DFT results

Compound, Space group, observed, Theory, Remark, Result
LaIn2NC2, "P-3m1, No. 164", -, MACE-MPA-0 (machine-learned potential), -, Voigt–Reuss–Hill shear modulus 38.58 GPa; E_Hill 102.5 GPa; elastic stiffness constant C11 157.8 GPa; elastic stiffness constant C12 70.31 GPa; elastic stiffness constant C13 80.91 GPa; elastic stiffness constant C33 119.0 GPa
In3Ga2AsBi4, R3m, -, PBEsol, -, Voigt–Reuss–Hill shear modulus 16.01 GPa; E_Hill 42.46 GPa; elastic stiffness constant C11 63.60 GPa; elastic stiffness constant C12 31.97 GPa; elastic stiffness constant C13 25.93 GPa; elastic stiffness constant C33 70.82 GPa
Nb2MoAl, "P4_2/mmc, No. 131", -, PET-OMAD-S (machine-learned potential), -, Voigt–Reuss–Hill shear modulus 73.12 GPa; E_Hill 191.1 GPa; elastic stiffness constant C11 285.9 GPa; elastic stiffness constant C12 105.2 GPa; elastic stiffness constant C13 102.3 GPa; elastic stiffness constant C33 294.4 GPa
In5Ga2P3Sb4, "R3m, No. 160", -, PET-MAD-S 1.6 (machine-learned potential), -, Voigt–Reuss–Hill shear modulus 23.55 GPa; E_Hill 61.05 GPa; elastic stiffness constant C11 78.93 GPa; elastic stiffness constant C12 32.53 GPa; elastic stiffness constant C13 31.54 GPa; elastic stiffness constant C33 102.9 GPa
Ba10CaLa, "I4/mmm, No. 139", -, PET-MAD-S 1.6 (machine-learned potential), -, "Voigt–Reuss–Hill shear modulus 5.10 GPa; E_Hill 13.05 GPa; highest Γ-point phonon frequency of the simulation cell 110.2 1/cm; VRH Poisson's ratio 0.278; polycrystalline longitudinal sound velocity 2.115 km s⁻¹; speed of sound (shear waves, polycrystal) 1.172 km s⁻¹"
Cu6AlGe, P-6m2, -, SevenNet-0 (machine-learned potential), -, Voigt–Reuss–Hill shear modulus 24.29 GPa; E_Hill 68.15 GPa; elastic stiffness constant C11 144.1 GPa; elastic stiffness constant C12 96.79 GPa; elastic stiffness constant C13 99.40 GPa; elastic stiffness constant C33 177.2 GPa
Ti6AgSn, P-6m2, -, PBEsol, -, Voigt–Reuss–Hill shear modulus 43.96 GPa; E_Hill 118.1 GPa; elastic stiffness constant C11 189.6 GPa; elastic stiffness constant C12 107.4 GPa; elastic stiffness constant C13 77.48 GPa; elastic stiffness constant C33 228.0 GPa
Hf3ScTi4As4, "I4mm, No. 107", -, MACE-MPA-0 (machine-learned potential), -, Voigt–Reuss–Hill shear modulus 71.52 GPa; E_Hill 184.4 GPa; elastic stiffness constant C11 293.1 GPa; elastic stiffness constant C12 30.15 GPa; elastic stiffness constant C13 99.83 GPa; elastic stiffness constant C33 268.7 GPa
Al2S2Se, "Imm2, No. 44", -, MACE-MPA-0+D3(BJ) (machine-learned potential), -, "Voigt–Reuss–Hill shear modulus 24.28 GPa; E_Hill 62.08 GPa; VRH Poisson's ratio 0.279; polycrystalline longitudinal sound velocity 5.180 km s⁻¹; speed of sound (shear waves, polycrystal) 2.870 km s⁻¹; Debye characteristic temperature from elastic data 338.6 K"
K2HgTe2, "I4/mmm, No. 139", -, MACE-MPA-0 (machine-learned potential), doubtful: it relaxed to a cell whose proportions differ from the given one's by over 8%, Voigt–Reuss–Hill shear modulus 4.41 GPa; E_Hill 11.36 GPa; elastic stiffness constant C11 23.85 GPa; elastic stiffness constant C12 14.97 GPa; elastic stiffness constant C13 2.12 GPa; elastic stiffness constant C33 9.23 GPa
BeMn3S4, "Cm, No. 8", -, PBEsol, -, Voigt–Reuss–Hill shear modulus 20.29 GPa; E_Hill 54.69 GPa; highest Γ-point phonon frequency of the simulation cell 545.6 1/cm; maximum local spin moment 3.752 μB; VRH Poisson's ratio 0.348; polycrystalline longitudinal sound velocity 4.960 km s⁻¹
RbInAsH, "P3m1, No. 156", -, PET-OMat-S (machine-learned potential), -, Voigt–Reuss–Hill shear modulus 16.55 GPa; E_Hill 40.86 GPa; elastic stiffness constant C11 63.50 GPa; elastic stiffness constant C12 19.87 GPa; elastic stiffness constant C13 12.35 GPa; elastic stiffness constant C33 30.99 GPa
V4CrNi, "P4/mmm, No. 123", -, PET-OMat-S (machine-learned potential), -, Voigt–Reuss–Hill shear modulus 46.81 GPa; E_Hill 129.6 GPa; elastic stiffness constant C11 263.6 GPa; elastic stiffness constant C12 160.2 GPa; elastic stiffness constant C13 145.3 GPa; elastic stiffness constant C33 251.7 GPa
BaCaGeBi, "Pmmm, No. 47", -, PET-OMAD-S (machine-learned potential), -, "Voigt–Reuss–Hill shear modulus 25.29 GPa; E_Hill 61.50 GPa; VRH Poisson's ratio 0.216; polycrystalline longitudinal sound velocity 3.333 km s⁻¹; speed of sound (shear waves, polycrystal) 2.006 km s⁻¹; Debye characteristic temperature from elastic data 211.8 K"
ordered Al0.75In0.25Te, "Pm-3m, No. 221", -, PET-OMAD-S (machine-learned potential), -, Voigt–Reuss–Hill shear modulus 26.01 GPa; E_Hill 67.20 GPa; highest Γ-point phonon frequency of the simulation cell 157.9 1/cm; excess enthalpy over a mechanical mixture of Fm-3m InTe and Fm-3m AlTe 29.70 meV atom⁻¹; VRH Poisson's ratio 0.292; polycrystalline longitudinal sound velocity 3.923 km s⁻¹
K2N3Br, "P4/mbm, No. 127", -, PBEsol, -, Voigt–Reuss–Hill shear modulus 11.34 GPa; E_Hill 28.63 GPa; elastic stiffness constant C11 39.88 GPa; elastic stiffness constant C12 18.39 GPa; elastic stiffness constant C13 7.34 GPa
Ti4Zn, "I4/mmm, No. 139", -, SevenNet-l3i5 (machine-learned potential), -, Voigt–Reuss–Hill shear modulus 14.99 GPa; E_Hill 43.09 GPa; elastic stiffness constant C11 127.8 GPa; elastic stiffness constant C12 102.0 GPa; elastic stiffness constant C13 114.9 GPa; elastic stiffness constant C33 128.6 GPa
MoSbAs, "C2/m, No. 12", -, PET-MAD-S 1.6 (machine-learned potential), -, "Voigt–Reuss–Hill shear modulus 56.09 GPa; E_Hill 142.8 GPa; VRH Poisson's ratio 0.273; polycrystalline longitudinal sound velocity 4.709 km s⁻¹; speed of sound (shear waves, polycrystal) 2.631 km s⁻¹; Debye characteristic temperature from elastic data 321.3 K"
Mg2GeO4 (magnesium orthogermanate), "I-42m, No. 121", "Mg2GeO4 (spinel, Fd-3m): shear modulus = 110 GPa (single crystal, 298 K)", MACE-MPA-0 (machine-learned potential), -, Voigt–Reuss–Hill shear modulus 29.24 GPa; E_Hill 77.93 GPa; elastic stiffness constant C11 104.9 GPa; elastic stiffness constant C12 65.20 GPa; elastic stiffness constant C13 67.57 GPa; elastic stiffness constant C33 89.95 GPa
Ta3W2Mo, "P2/m, No. 10", -, EAM (force field), -, "Voigt–Reuss–Hill shear modulus 99.30 GPa; E_Hill 261.6 GPa; VRH Poisson's ratio 0.317; polycrystalline longitudinal sound velocity 4.732 km s⁻¹; speed of sound (shear waves, polycrystal) 2.448 km s⁻¹; Debye characteristic temperature from elastic data 318.5 K"
Ti3ReAu2, "P4/mmm, No. 123", -, PET-OMat-S (machine-learned potential), -, Voigt–Reuss–Hill shear modulus 57.84 GPa; E_Hill 154.3 GPa; elastic stiffness constant C11 234.7 GPa; elastic stiffness constant C12 116.7 GPa; elastic stiffness constant C13 128.1 GPa; elastic stiffness constant C33 183.3 GPa
TaNbAs4, Cm, -, PBEsol, -, "Voigt–Reuss–Hill shear modulus 100.9 GPa; E_Hill 244.8 GPa; VRH Poisson's ratio 0.213; polycrystalline longitudinal sound velocity 5.552 km s⁻¹; speed of sound (shear waves, polycrystal) 3.352 km s⁻¹; Debye characteristic temperature from elastic data 423.5 K"
WV2SiC4, "P3m1, No. 156", -, PET-OMAD-S (machine-learned potential), -, Voigt–Reuss–Hill shear modulus 65.50 GPa; E_Hill 178.7 GPa; elastic stiffness constant C11 317.7 GPa; elastic stiffness constant C12 161.2 GPa; elastic stiffness constant C13 166.6 GPa; elastic stiffness constant C33 354.2 GPa
PbSi4O9, "C2, No. 5", -, PBEsol, -, "Voigt–Reuss–Hill shear modulus 72.56 GPa; E_Hill 186.0 GPa; VRH Poisson's ratio 0.282; polycrystalline longitudinal sound velocity 6.956 km s⁻¹; speed of sound (shear waves, polycrystal) 3.833 km s⁻¹"